DFT results

Compound & Case & Theory & Remark & Result \\
\hline
BP (F-43m) with Ge on 1.56% of the B sites (6.7×10²⁰ cm⁻³) & periodic array of neutral dopants, at the undoped r2SCAN lattice, no spin-orbit coupling & TASK on r2SCAN geometries & not checked against measurements & doping-induced valence band edge shift (aligned at the host cores) -0.017 eV; spectral weight P$_{Km}$(k) of the valence band edge state 99 %; Ge-projected weight of the valence-band edge 0.9 %; CBM shift upon doping, with host-core alignment -0.075 eV; band-unfolding weight of the CBM state 97 %; Ge contribution to the conduction band minimum 2.7 % \\
C2/m β-Ga$_{2}$O$_{3}$ with 1.67% P substitution on the Ga sublattice (6.3×10²⁰ dopants/cm³) & charge-neutral periodic doping, site bonded to 4 oxygen atoms, cell fixed to the undoped r2SCAN lattice, dopant site symmetry m, no spin-orbit interaction & r²SCAN & not checked against measurements & doping-induced valence band edge shift (aligned at the host cores) -0.024 eV; spectral weight P$_{Km}$(k) of the valence band edge state 94 %; P-projected weight of the valence-band edge 0.0 %; CBM shift upon doping, with host-core alignment -0.071 eV; band-unfolding weight of the CBM state 99 %; P contribution to the conduction band minimum 0.5 % \\
InSb (F-43m) with Te replacing 3.12% of the Sb atoms (4.5×10²⁰ cm⁻³) & periodic dopant array, charge state q = 0, cell fixed to the undoped r2SCAN+rVV10 lattice, no SOC & r²SCAN & not checked against measurements & doping-induced valence band edge shift (aligned at the host cores) -0.060 eV; spectral weight P$_{Km}$(k) of the valence band edge state 99 %; Te-projected weight of the valence-band edge 1.6 %; CBM shift upon doping, with host-core alignment -0.065 eV; band-unfolding weight of the CBM state 99 %; Te contribution to the conduction band minimum 1.2 % \\
rutile-phase GeO$_{2}$ (space group P42/mnm) with 2.08% of the O atoms replaced by H (1.5×10²¹ cm⁻³) & neutral dopants arranged periodically, fixed undoped r2SCAN cell, without spin-orbit interaction & LAK on r2SCAN geometries & not checked against measurements & doping-induced valence band edge shift (aligned at the host cores) -0.067 eV; spectral weight P$_{Km}$(k) of the valence band edge state 95 %; H-projected weight of the valence-band edge 0.0 %; CBM shift upon doping, with host-core alignment 0.205 eV; band-unfolding weight of the CBM state 95 %; H contribution to the conduction band minimum 1.4 % \\
fluorine-doped anatase TiO$_{2}$ (I41/amd), 3.12% O-site substitution, 1.8×10²¹ cm⁻³ & neutral dopants arranged periodically, fixed undoped r2SCAN cell, without spin-orbit interaction & TASK on r2SCAN geometries & not checked against measurements & doping-induced valence band edge shift (aligned at the host cores) -0.102 eV; spectral weight P$_{Km}$(k) of the valence band edge state 95 %; F-projected weight of the valence-band edge 0.1 %; CBM shift upon doping, with host-core alignment 0.062 eV; band-unfolding weight of the CBM state 99 %; F contribution to the conduction band minimum 0.0 % \\
AlAs (F-43m) with 6.25% of the As atoms replaced by S (1.4×10²¹ cm⁻³) & neutral dopants arranged periodically, fixed undoped r2SCAN cell, without spin-orbit interaction & r²SCAN & not checked against measurements & doping-induced valence band edge shift (aligned at the host cores) -0.106 eV; spectral weight P$_{Km}$(k) of the valence band edge state 93 %; S-projected weight of the valence-band edge 1.6 %; CBM shift upon doping, with host-core alignment -0.070 eV; band-unfolding weight of the CBM state 97 %; S contribution to the conduction band minimum 4.9 % \\
SiGe (F-43m) with 6.25% of the Ge atoms replaced by Cd (1.5×10²¹ cm⁻³) & chemically ordered alloy, periodic neutral impurities, r2SCAN lattice of the undoped host, spin-orbit coupling neglected & TASK on r2SCAN geometries & not checked against measurements & doping-induced valence band edge shift (aligned at the host cores) 0.556 eV; spectral weight P$_{Km}$(k) of the valence band edge state 74 %; Cd-projected weight of the valence-band edge 12 %; CBM shift upon doping, with host-core alignment 0.179 eV; band-unfolding weight of the CBM state 95 %; Cd contribution to the conduction band minimum 2.6 % \\
2H-MoS2 (P63/mmc) with I on 2.08% of the S sites (7.7×10²⁰ cm⁻³) & bulk layered crystal, periodic array of neutral dopants, at the undoped r2SCAN+rVV10 lattice, no spin-orbit coupling & LAK on r2SCAN+rVV10 geometries & not checked against measurements; its carriers are neither clearly free nor bound & doping-induced valence band edge shift (aligned at the host cores) -0.013 eV; spectral weight P$_{Km}$(k) of the valence band edge state 98 %; I-projected weight of the valence-band edge 0.2 %; valence band edge spin splitting (minority minus majority) 0.034 eV; CBM shift upon doping, with host-core alignment -0.080 eV; band-unfolding weight of the CBM state 87 % \\
P-4m2 Si$_{3}$Ge with 0.521% of the Si atoms replaced by P (1.9×10²⁰ cm⁻³) & ordered alloy, periodic array of neutral dopants, site next to 4 Si, undoped r2SCAN lattice, site symmetry -42m, no SOC & r²SCAN & not checked against measurements; another form is close in energy, and other methods may prefer it & doping-induced valence band edge shift (aligned at the host cores) -0.010 eV; spectral weight P$_{Km}$(k) of the valence band edge state 98 %; P-projected weight of the valence-band edge 0.2 %; CBM shift upon doping, with host-core alignment -0.015 eV; band-unfolding weight of the CBM state 100 %; P contribution to the conduction band minimum 0.4 % \\
InAs (F-43m) with F on 3.12% of the As sites (5.6×10²⁰ cm⁻³) & periodic array of neutral dopants, at the undoped r2SCAN+rVV10 lattice, site symmetry mm2, no spin-orbit coupling & TASK on r2SCAN geometries & not checked against measurements & doping-induced valence band edge shift (aligned at the host cores) -0.071 eV; spectral weight P$_{Km}$(k) of the valence band edge state 88 %; F-projected weight of the valence-band edge 0.2 %; CBM shift upon doping, with host-core alignment 0.257 eV; band-unfolding weight of the CBM state 79 %; F contribution to the conduction band minimum 0.3 % \\
ZnSe (F-43m) with 6.25% of the Se atoms replaced by Cl (1.4×10²¹ cm⁻³) & neutral dopants arranged periodically, fixed undoped r2SCAN cell, without spin-orbit interaction & TASK on r2SCAN geometries & not checked against measurements & doping-induced valence band edge shift (aligned at the host cores) -0.131 eV; spectral weight P$_{Km}$(k) of the valence band edge state 93 %; Cl-projected weight of the valence-band edge 1.0 %; CBM shift upon doping, with host-core alignment -0.198 eV; band-unfolding weight of the CBM state 98 %; Cl contribution to the conduction band minimum 2.6 % \\
2H-MoS2 (P63/mmc) with Te on 2.08% of the S sites (7.7×10²⁰ cm⁻³) & bulk layered crystal, periodic array of neutral dopants, at the undoped r2SCAN+rVV10 lattice, no spin-orbit coupling & TASK on r2SCAN+rVV10 geometries & not checked against measurements & doping-induced valence band edge shift (aligned at the host cores) 0.011 eV; spectral weight P$_{Km}$(k) of the valence band edge state 99 %; Te-projected weight of the valence-band edge 0.6 %; CBM shift upon doping, with host-core alignment -0.031 eV; band-unfolding weight of the CBM state 93 %; Te contribution to the conduction band minimum 2.1 % \\
MgZnO$_{2}$, Pmc2₁ phase, with 12.5% of Mg replaced by Sn (2.6 × 10^21 cm^-3) & chemically ordered alloy, periodic neutral impurities, r2SCAN lattice of the undoped host, spin-orbit coupling neglected & HSE06 on r2SCAN geometries & not checked against measurements; the host is distorted throughout the cell & doping-induced valence band edge shift (aligned at the host cores) -0.077 eV; spectral weight P$_{Km}$(k) of the valence band edge state 82 %; Sn-projected weight of the valence-band edge 0.1 % \\
2H-MoTe$_{2}$:Nb (P63/mmc, [Nb] = 2.6×10²⁰ cm⁻³, 2% of Mo sites) & layered crystal in bulk form, neutral dopant superlattice, r2SCAN+rVV10 cell parameters of the undoped host, SOC excluded & LAK on r2SCAN+rVV10 geometries & not checked against measurements & doping-induced valence band edge shift (aligned at the host cores) 0.031 eV; spectral weight P$_{Km}$(k) of the valence band edge state 96 %; Nb-projected weight of the valence-band edge 2.2 %; CBM shift upon doping, with host-core alignment 0.013 eV; band-unfolding weight of the CBM state 99 %; Nb contribution to the conduction band minimum 0.5 % \\
rutile-phase GeO$_{2}$ (space group P42/mnm) with 4.17% of the Ge atoms replaced by Zr (1.5×10²¹ cm⁻³) & neutral dopants arranged periodically, fixed undoped r2SCAN cell, without spin-orbit interaction & TASK on r2SCAN geometries & not checked against measurements & doping-induced valence band edge shift (aligned at the host cores) -0.015 eV; spectral weight P$_{Km}$(k) of the valence band edge state 98 %; Zr-projected weight of the valence-band edge 0.1 %; CBM shift upon doping, with host-core alignment 0.222 eV; band-unfolding weight of the CBM state 92 %; Zr contribution to the conduction band minimum 0.4 % \\
2H-MoTe$_{2}$:Br (P63/mmc, [Br] = 5.4×10²⁰ cm⁻³, 2.08% of Te sites) & bulk layered, fixed cell of the undoped crystal (r2SCAN+rVV10), periodic neutral dopants, mirror-only m site, SOC excluded & TASK on r2SCAN+rVV10 geometries & not checked against measurements; another form is close in energy, and other methods may prefer it & doping-induced valence band edge shift (aligned at the host cores) -0.022 eV; spectral weight P$_{Km}$(k) of the valence band edge state 97 %; Br-projected weight of the valence-band edge 0.1 %; valence band edge spin splitting (minority minus majority) 0.024 eV; CBM shift upon doping, with host-core alignment -0.019 eV; band-unfolding weight of the CBM state 79 % \\
BP (F-43m) with Ge replacing 1.56% of the P atoms (6.7×10²⁰ cm⁻³) & neutral dopants arranged periodically, fixed undoped r2SCAN cell, without spin-orbit interaction & TASK on r2SCAN geometries & not checked against measurements & doping-induced valence band edge shift (aligned at the host cores) 0.133 eV; spectral weight P$_{Km}$(k) of the valence band edge state 92 %; Ge-projected weight of the valence-band edge 4.1 %; CBM shift upon doping, with host-core alignment 0.040 eV; band-unfolding weight of the CBM state 99 %; Ge contribution to the conduction band minimum 0.4 % \\
ZnSe (F-43m) with 6.25% of the Zn atoms replaced by Al (1.4×10²¹ cm⁻³) & neutral dopants arranged periodically, fixed undoped r2SCAN cell, without spin-orbit interaction & r²SCAN & not checked against measurements & doping-induced valence band edge shift (aligned at the host cores) -0.126 eV; spectral weight P$_{Km}$(k) of the valence band edge state 95 %; Al-projected weight of the valence-band edge 0.2 %; CBM shift upon doping, with host-core alignment -0.107 eV; band-unfolding weight of the CBM state 100 %; Al contribution to the conduction band minimum 3.2 % \\
4H-SiC (P63mc) with Mg on 6.25% of the C sites (3.0×10²¹ cm⁻³) & periodic array of neutral dopants, site beside 4 Si (quasi-cubic), at the undoped r2SCAN lattice, site symmetry 1, no spin-orbit coupling & r²SCAN & not checked against measurements; the structure may be peculiar to so small a cell; another form is close in energy, and other methods may prefer it & doping-induced valence band edge shift (aligned at the host cores) -0.225 eV; spectral weight P$_{Km}$(k) of the valence band edge state 75 %; Mg-projected weight of the valence-band edge 0.1 % \\
R3m InGaZnO$_{4}$ with W substituted for 6.25% of the Ga atoms (7.7×10²⁰ cm⁻³) & Ga, Zn in separate layers, ordered array of neutral dopants, undoped-host r2SCAN cell, site point group 3m, SOC off & LAK on r2SCAN geometries & not checked against measurements; another form is close in energy, and other methods may prefer it & doping-induced valence band edge shift (aligned at the host cores) -0.027 eV; spectral weight P$_{Km}$(k) of the valence band edge state 95 %; W-projected weight of the valence-band edge 0.2 %; valence band edge spin splitting (minority minus majority) 0.009 eV; CBM shift upon doping, with host-core alignment 0.015 eV; band-unfolding weight of the CBM state 99 % \\
MgZnO$_{2}$, Pmc2₁ phase, with 6.25% of Mg replaced by Al (1.3 × 10^21 cm^-3) & chemically ordered alloy, periodic neutral impurities, r2SCAN lattice of the undoped host, spin-orbit coupling neglected & LAK on r2SCAN geometries & not checked against measurements & doping-induced valence band edge shift (aligned at the host cores) -0.050 eV; spectral weight P$_{Km}$(k) of the valence band edge state 94 %; Al-projected weight of the valence-band edge 0.1 %; CBM shift upon doping, with host-core alignment -0.090 eV; band-unfolding weight of the CBM state 99 %; Al contribution to the conduction band minimum 1.3 % \\
GaAs (F-43m) with 6.25% of the Ga atoms replaced by Pb (1.4×10²¹ cm⁻³) & neutral dopants arranged periodically, fixed undoped r2SCAN cell, without spin-orbit interaction & TASK on r2SCAN geometries & not checked against measurements; its carriers are neither clearly free nor bound & doping-induced valence band edge shift (aligned at the host cores) 0.015 eV; spectral weight P$_{Km}$(k) of the valence band edge state 96 %; Pb-projected weight of the valence-band edge 2.2 %; valence band edge spin splitting (minority minus majority) 0.044 eV \\
InAs (F-43m) with Y on 1.56% of the In sites (2.8×10²⁰ cm⁻³) & periodic array of neutral dopants, at the undoped r2SCAN+rVV10 lattice, no spin-orbit coupling & LAK on r2SCAN geometries & not checked against measurements & doping-induced valence band edge shift (aligned at the host cores) -0.029 eV; spectral weight P$_{Km}$(k) of the valence band edge state 98 %; Y-projected weight of the valence-band edge 0.9 %; CBM shift upon doping, with host-core alignment 0.039 eV; band-unfolding weight of the CBM state 97 %; Y contribution to the conduction band minimum 0.2 % \\
GaAs (F-43m) with 6.25% of the Ga atoms replaced by Hg (1.4×10²¹ cm⁻³) & neutral dopants arranged periodically, fixed undoped r2SCAN cell, without spin-orbit interaction & HSE06 on r2SCAN geometries & not checked against measurements & doping-induced valence band edge shift (aligned at the host cores) 0.230 eV; spectral weight P$_{Km}$(k) of the valence band edge state 89 %; Hg-projected weight of the valence-band edge 5.7 %; CBM shift upon doping, with host-core alignment 0.075 eV; band-unfolding weight of the CBM state 97 %; Hg contribution to the conduction band minimum 1.6 % \\
InGaZnO4 (R3m) with Nb on 4% of the Ga sites (4.9×10²⁰ cm⁻³) & crystal with Ga and Zn in separate layers, periodic array of neutral dopants, at the undoped r2SCAN lattice, site symmetry m, no spin-orbit coupling & TASK on r2SCAN geometries & not checked against measurements & doping-induced valence band edge shift (aligned at the host cores) -0.022 eV; spectral weight P$_{Km}$(k) of the valence band edge state 93 %; Nb-projected weight of the valence-band edge 0.1 %; CBM shift upon doping, with host-core alignment -0.025 eV; band-unfolding weight of the CBM state 99 %; Nb contribution to the conduction band minimum 0.3 % \\
ZnTe (F-43m) with I replacing 1.56% of the Te atoms (2.8×10²⁰ cm⁻³) & periodic dopant array, charge state q = 0, cell fixed to the undoped r2SCAN+rVV10 lattice, no SOC & r²SCAN & not checked against measurements & doping-induced valence band edge shift (aligned at the host cores) -0.026 eV; spectral weight P$_{Km}$(k) of the valence band edge state 98 %; I-projected weight of the valence-band edge 0.4 %; CBM shift upon doping, with host-core alignment -0.041 eV; band-unfolding weight of the CBM state 98 %; I contribution to the conduction band minimum 1.0 % \\
C-doped Si$_{3}$Ge (P-4m2, 0.521% of Si sites substituted, 1.9×10²⁰ cm⁻³) & ordered alloy, periodic array of neutral dopants, site next to 4 Si, undoped r2SCAN lattice, site symmetry -42m, no SOC & r²SCAN & not checked against measurements; another form is close in energy, and other methods may prefer it & doping-induced valence band edge shift (aligned at the host cores) -0.002 eV; spectral weight P$_{Km}$(k) of the valence band edge state 98 %; C-projected weight of the valence-band edge 0.4 %; CBM shift upon doping, with host-core alignment -0.008 eV; band-unfolding weight of the CBM state 99 %; C contribution to the conduction band minimum 0.0 % \\
2H-WSe2 (P63/mmc) with F on 6.25% of the Se sites (2.0×10²¹ cm⁻³) & bulk layered crystal, periodic array of neutral dopants, at the undoped r2SCAN+rVV10 lattice, site symmetry m, no spin-orbit coupling & LAK on r2SCAN+rVV10 geometries & not checked against measurements; another form is close in energy, and other methods may prefer it & doping-induced valence band edge shift (aligned at the host cores) -0.038 eV; spectral weight P$_{Km}$(k) of the valence band edge state 95 %; F-projected weight of the valence-band edge 0.6 %; valence band edge spin splitting (minority minus majority) 0.053 eV; CBM shift upon doping, with host-core alignment 0.014 eV; band-unfolding weight of the CBM state 64 % \\
As-substituted InGaZnO$_{4}$ (R3m, 11.1% of the In sublattice, 1.4×10²¹ cm⁻³) & Ga and Zn ordered into separate layers, periodic C$_{1h}$ impurity centers in the neutral charge state, lattice vectors from r2SCAN before doping, SOC off & TASK on r2SCAN geometries & not checked against measurements; another form is close in energy, and other methods may prefer it & doping-induced valence band edge shift (aligned at the host cores) 0.011 eV; spectral weight P$_{Km}$(k) of the valence band edge state 98 %; As-projected weight of the valence-band edge 0.0 % \\
rutile-phase GeO$_{2}$ (space group P42/mnm) with 2.08% of the O atoms replaced by F (1.5×10²¹ cm⁻³) & neutral dopants arranged periodically, fixed undoped r2SCAN cell, without spin-orbit interaction & r²SCAN & not checked against measurements & doping-induced valence band edge shift (aligned at the host cores) -0.060 eV; spectral weight P$_{Km}$(k) of the valence band edge state 98 %; F-projected weight of the valence-band edge 0.2 %; CBM shift upon doping, with host-core alignment -0.122 eV; band-unfolding weight of the CBM state 99 %; F contribution to the conduction band minimum 0.5 % \\
cubic ZnS (F-43m) doped with Br on 1.56% of the S sites (4.0×10²⁰ cm⁻³) & neutral dopants arranged periodically, fixed undoped r2SCAN cell, without spin-orbit interaction & r²SCAN & not checked against measurements & doping-induced valence band edge shift (aligned at the host cores) -0.020 eV; spectral weight P$_{Km}$(k) of the valence band edge state 97 %; Br-projected weight of the valence-band edge 0.3 %; CBM shift upon doping, with host-core alignment -0.038 eV; band-unfolding weight of the CBM state 99 %; Br contribution to the conduction band minimum 0.7 % \\
W-substituted rutile GeO$_{2}$ (P42/mnm) ([W] = 7.5×10²⁰ cm⁻³, 2.08% of Ge sites) & neutral-dopant supercell, cell held at the pristine r2SCAN lattice, point symmetry mmm at the site, spin-orbit coupling omitted & LAK on r2SCAN geometries & not checked against measurements; another form is close in energy, and other methods may prefer it & doping-induced valence band edge shift (aligned at the host cores) -0.011 eV; spectral weight P$_{Km}$(k) of the valence band edge state 100 %; W-projected weight of the valence-band edge 0.0 %; valence band edge spin splitting (minority minus majority) 0.005 eV; CBM shift upon doping, with host-core alignment 0.089 eV; band-unfolding weight of the CBM state 97 % \\